perfect crystal of bcc Mo, tension normal to (310) at 0 K, lateral lattice fixed, no shear, smallest cell so no slip is possible, tensile stress positive
functional: RPBE
normal stress (at 30% strain): 37.3 GPa
normal stress (at 33% strain): 37.2 GPa
normal stress (at 36% strain): 37.0 GPa

fcc Al Σ5(210)[001] symmetric tilt grain boundary with substitutional Pb, 1 Pb atom per 0.18 nm² of GB, loaded normal to the GB at 0 K, lateral dimensions fixed, 32-site bicrystal, minimum width 4.0 Å, GB spacing 15 Å, strain relative to the clean bicrystal length, tension positive
functional: RPBE
remark: not fully relaxed
normal stress (at 17.25% strain): 2.9 GPa
normal stress (at 18% strain): 2.5 GPa

fcc Cu Σ5(310)[001] symmetric tilt grain boundary with substitutional Bi, 1 Bi atom per 0.20 nm² of GB, loaded normal to the GB at 0 K, lateral dimensions fixed, 40-site bicrystal, minimum width 3.6 Å, GB spacing 12 Å, strain relative to the clean bicrystal length, tension positive
functional: r²SCAN
remark: not fully relaxed
normal stress (at 21% strain): 7.6 GPa

B_i at the Σ9(114)[11̄0] STGB in bcc W, 1 B atom per 0.21 nm² of GB, loaded normal to the GB at 0 K, lateral dimensions fixed, 34-site bicrystal, minimum width 4.5 Å, GB spacing 13 Å, strain relative to the clean bicrystal length, tension positive
functional: RPBE
remark: not fully relaxed
normal stress (at 21.75% strain): 29.6 GPa
normal stress (at 22.5% strain): 28.9 GPa
normal stress (at 24% strain): 28.6 GPa